Sr₃Sc₂O₆ [I4/mmm] by AFQMC on cohesion (against r2SCAN) → cohesive energy correction ΔE_coh from AFQMC -0.14 eV/atom
YAl₇N₈ [Cm] by AFQMC on cohesion (against r2SCAN) → cohesive energy correction ΔE_coh from AFQMC 0.05 eV/atom